Calculated properties

hexagonal MoN(10-10)/tetragonal Cu2ZnGeSe4(001) was studied in r2SCAN+rVV10 (remark: this method failed a lab check: work of separation), where its work of interfacial separation equals 0.77 J/m2.
Within r2SCAN with spin–orbit coupling, Sc2Mn3RhSi4 in P-4m2 is found to have an orbital moment of Sc for c-axis magnetisation of -0.002 μ_B and a Sc orbital magnetic moment (spin quantization axis along a) of -0.002 μ_B.
Interstitial hydrogen in Ba4RhSbO8 in Cmmm (Δμ at the growth limit of lowest defect ΔHf) was studied in r2SCAN with HSE06 band edges (remark: further charges may be stable), where its midgap formation energy equals 0.40 eV.
VPd9Au2 in P4/mmm was studied in r2SCAN with spin–orbit coupling, where its anisotropy constant K equals 0.096 MJ/m³ and its magnetic anisotropy energy (MAE) equals 0.11 meV per magnetic atom.
Within DFT-r2SCAN, Rb6CuF12 in R-3 is found to have a magnetization M of 0.05 μB per atom.
Within r2SCAN with HSE06 band edges, vanadium substituting for bismuth in BaBi2B4O10 in P21/c (4e Wyckoff site, (x, y, z) = (0.27, 0.65, 0.63)) is found to have a zero-phonon line (ZPL) for electron capture at q = +1 of 2.50 eV.
a rhombohedral GeTe(11-20)/chalcopyrite MgGeAs2(001) heterostructure was studied in r2SCAN+rVV10 with HSE06 band edges (remark: this method missed its lab check), where its valence band step from the substrate to the film equals 0.69 eV and its conduction band step from the substrate to the film equals -0.23 eV.
Within DFT-r2SCAN, millerite (NiS) in R3m (remark: The state that began with all its spins parallel has lost its moments, and lies 4.7 meV per spin above this order in r2SCAN, which is far less than parallel spins do in the model. So its spins don't follow the model, and none of these values can be relied on) is found to have a mean Ni spin moment together with the spin it induces in its surroundings of 0.63 μ_B.
Within DFT-r2SCAN, CoPtZn6 in Fmmm is found to have a Vzz(Pt) of -8.09 ×10²¹ V/m² and a Pt-site field-gradient asymmetry parameter of 0.03.
Within DFT-r2SCAN, Li2Sn(OH)6 in P21/c (at T = 300 K) is found to have a percent 4-phonon contribution to τ⁻¹ of heat-carrying phonons of 8 and a tunnelling contribution as a percentage of thermal conductivity of 8.
Within DFT-HSE06, bismuth on the fluorine site in Ca2BiF in P21/c is found to have a (2+/+) charge transition level above the VBM of 0.12 eV, a (2+/+) charge transition level below the CBM of 1.44 eV, a (+/0) charge transition level above the VBM of 0.25 eV, a donor ionization energy (+/0) of 1.31 eV, an acceptor ionization energy (0/-) of 1.32 eV and a (0/-) charge transition level below the CBM of 0.24 eV.
The 197Au Mössbauer spectrum of Pd2AuGa in P4/mmm was studied in DFT-r2SCAN, where its quadrupole splitting ΔEQ of Au equals -1.85 mm/s, its Vzz(Au) equals -17.4 ×10²¹ V/m² and its Au-site field-gradient asymmetry parameter equals 0.00.
Within r2SCAN+U+rVV10, K2Hg2NiBr8 in C2/m is found to have a largest local spin moment inside an integration sphere of 1.64 μ_B.
Within DFT-r2SCAN, K3Cr2NpS6 in C2/m is found to have a magnetization of 0.43 T.
Within DFT-r2SCAN, Li4SnOsO6 in C2 is found to have a magnetization of 0.20 T.
Within r2SCAN with HSE06 band edges, magnesium substituting for indium in ordered In0.25Ga0.75N in Cm (reservoirs: phases into which the host would decompose) is found to have a midgap formation energy of 0.60 eV.
Within DFT-r2SCAN, Sr3ZnPtO6 in R-3c is found to have an orientation-averaged linear expansion coefficient α(300 K) of 13.6 ppm/°C, an average linear CTE (300–1000 K) of 14.8 ppm/°C, an αL (full QHA, 300 K) of 14.8 ppm/°C, a Grüneisen parameter γ at room temperature of 1.91, an isochoric temperature derivative of pressure at room temperature of 4.8 MPa/K and a ZPE-induced relative change in equilibrium volume of 0.75 % of volume.
Electrons in BaZnSn in P63/mmc was studied in r2SCAN with spin–orbit coupling (remark: The undoped crystal's own electrons and holes change the coefficient by 10 μV/K or more up to 10²¹ per cm³ at 300 K, up to 10²¹ at 600 K and up to 10²¹ at 900 K, and the second set's often at heavier doping and lower temperature too. Those values hang on the overlap, and on giving electrons and holes the same relaxation time. r2SCAN can close a real gap), where its S at carrier concentration 1e+18 cm⁻³ and T = 300 K equals -6 uV/K and its S at carrier concentration 1e+19 cm⁻³ and T = 300 K equals -6 uV/K.
Within r2SCAN with spin–orbit coupling, Y2Ni15Ga2 in R-3m is found to have an anisotropy constant K of 0.13 MJ/m³, a magnetic anisotropy energy (MAE) of 0.013 meV per magnetic atom, a μ₀H_K of 1.1 T, a magnetic hardness parameter √(K/(μ₀M_s²)) of 1.35 and a theoretical maximum energy product of 18 kJ/m³.
a PbFCl-type NdOCl(001)/tetragonal BiOF(001) heterostructure was studied in r2SCAN+rVV10 with HSE06 band edges (remark: 4f levels left out; this method missed its lab check), where its conduction band step from the substrate to the film equals 2.69 eV.
Within r2SCAN with spin–orbit coupling, PbNb3S6 in P63/mcm (remark: The undoped crystal's own electrons and holes change the coefficient by 10 μV/K or more up to 10²¹ per cm³ at 300 K, up to 10²¹ at 600 K and up to 10²¹ at 900 K, and the second set's often at heavier doping and lower temperature too. Those values hang on the overlap, and on giving electrons and holes the same relaxation time. r2SCAN can close a real gap. HSE06 gives these bands no gap) is found to have an undoped Seebeck coefficient at 900 K in the density-of-states scattering model of 0 uV/K.
Within r2SCAN with spin–orbit coupling, NbCo8 in I4/mmm is found to have an orbital moment of Nb for c-axis magnetisation of -0.023 μ_B.
Chlorine substituting for oxygen in SrTiO3 in Imma (at (0.25, 0.51, 0.25), Wyckoff 8g, synthesis conditions most conducive to this defect) was studied in r2SCAN with HSE06 band edges (remark: further charges may be stable; By its imaginary polar vibration the perfect crystal would distort at 0 K, and these numbers are for the undistorted form), where its defect formation energy ΔHD,q (q = +1, EF = EV) equals -0.88 eV.
Ba5Sb2O2 in P4/mmm was studied in r2SCAN with spin–orbit coupling (remark: The undoped crystal's own electrons and holes change the coefficient by 10 μV/K or more up to 10¹⁸ per cm³ at 600 K and up to 10¹⁹ at 900 K, and the second set's often at heavier doping and lower temperature too. Those values hang on the gap, and on giving electrons and holes the same relaxation time. r2SCAN usually makes a gap too narrow. HSE06 gives these bands a gap of 0.68 eV), where its intrinsic S at room temperature equals 12 uV/K.